First-principles data

Sc2RuP (space group Amm2) by r2SCAN => E$_{f}$ -1.03 eV per atom
Zr3Sb2 (space group R-3m) by OFR2 => density of electronic states g(E) within roughly 0.2 eV on either side of the Fermi level 0.924 states/eV per atom
monoclinic Pb$_{2}$Mn$_{2}$S$_{3}$Te (space group Pm) by LDA => magnetization M 0.00 μB/atom
hexagonal MgMoN$_{2}$ (space group P6$_{3}$/mmc), (10$\bar{1}$0)-plane biaxial strain: -1.5% by SevenNet-0 (machine-learned potential) => strain energy E$_{s}$ 6.593 meV per atom, average in-plane stress (tensile positive) -7.243 GPa
Pb5S2Se3 (space group I4/mmm) by HSE06 => theoretical lowest direct bandgap 0.771 eV
orthorhombic Pd$_{5}$Hf (space group Cmmm) by r2SCAN+rVV10 => volume per atom 15.4 Å^3/atom
tetragonal CsAgC$_{2}$ (space group P4/mmm) by rev-vdW-DF2 (remark: doubtful) => hole effective mass m$_{h}$* harmonically averaged over directions 0.926 mₑ
Ag2SbAlS4 (space group I-4) by r2SCAN => theoretical lowest direct bandgap 1.617 eV
GaAl2N3 (space group Immm), -1.6% uniaxial strain along [010] by r2SCAN => longest Al bond length in the first coordination shell 2.066 Å, mean lateral strain ε$_{lat}$ 0.507 %
orthorhombic B$_{4}$P$_{3}$N (space group Imm2), (010)-plane biaxial strain: +2% by LDA => strain energy E$_{s}$ 20.26 meV per atom, average in-plane stress (tensile positive) 11.20 GPa
rhombohedral BiInSb$_{2}$Te$_{6}$ (space group R3m) by r2SCAN+D4 (remark: doubtful: the gap is so narrow that the bands may be crossed or inverted) => theoretical lowest direct bandgap 0.524 eV
Be3ZnS2Se2 (space group R3m) by PBEsol => static ε$_{r}$ 8.3
D022 VPd$_{3}$ (space group I4/mmm) by optB88-vdW => density of electronic states g(E) within roughly 0.2 eV on either side of the Fermi level 0.854 states/eV per atom, average v$_{F}$ 2.904 10⁵ m/s, spin polarization near E$_{F}$ 33.09 %, maximum spin magnetic moment on a single atom 0.594 μ_B
chalcopyrite CuBSe2 (space group I-42d), -1.5% biaxial strain in the (100) plane by HISS+SOC (remark: without LO-TO splitting) => highest optical phonon frequency at Γ 647 1/cm
rhombohedral Na$_{4}$ZnAsP (space group R3m) by PET-OMat-S (machine-learned potential) => E$_{f}$ -0.42 eV per atom
Cd4SSeTe2 (space group Pmm2) by r2SCAN+rVV10 (remark: without LO-TO splitting) => highest optical phonon frequency at Γ 233 1/cm
BaCaC₄N₄S₄ (space group C2, No. 5) by PET-OMAD-S (machine-learned potential) => volume per atom 19.1 Å^3/atom
A15 V$_{3}$Au, (001)-plane biaxial strain: -1.2% by MACE-MPA-0 (machine-learned potential) => strain energy E$_{s}$ 2.009 meV per atom, average in-plane stress (tensile positive) -2.327 GPa
trigonal Al$_{4}$N$_{3}$P (space group P3m1) by HSE06 => density of electronic states g(E) within roughly 0.2 eV on either side of the Fermi level 0.030 states/eV per atom
orthorhombic PbTi$_{2}$SnO$_{6}$ (space group Amm2) by r2SCAN (remark: without LO-TO splitting) => highest optical phonon frequency at Γ 830 1/cm
tetragonal RbCd$_{4}$P$_{2}$As (space group P4/mmm) by PBEsol => lowest Γ-point phonon frequency excluding acoustic modes (imaginary reported as negative) 37.54 1/cm
tetragonal ScFeCo$_{2}$C (space group P4/mmm) by HSE06 (remark: doubtful) => volume per atom 12.3 Å^3/atom
orthorhombic Pd$_{4}$Ge (space group Cmmm) by HSE06 => volume per atom 15.8 Å^3/atom
rhombohedral ordered Mg$_{0.4}$Cd$_{0.6}$S (space group R$\bar{3}$m), (10$\bar{1}$0)-plane biaxial strain: +1% by HSE06 => theoretical band gap 1.95 eV